Computed values

Within r²SCAN+SOC, the (001) Zr₂N surface (space group I4₁/amd) (film thickness 11.9 Å) is found to have a density of states within about 0.2 eV of the Fermi level of 0.479 states/eV per atom.
Within r²SCAN, Zr₁₀MnSb₅ (space group C2) is found to have a density of states within about 0.4 eV of the Fermi level of 0.747 states/eV per atom, a spin polarisation near the Fermi level of 0.04 % and a largest spin moment on one atom of 3.678 μB.
Within OFR2, Ta2Rh3 (space group Fdd2) (remark: doubtful: it includes the strain energy of another functional's geometry) is found to have a formation energy of -0.47 eV/atom.
Within r²SCAN+SOC, Hf₃Ta₄NbC₈ (space group P2/m) is found to have a density of states within about 0.4 eV of the Fermi level of 0.264 states/eV per atom.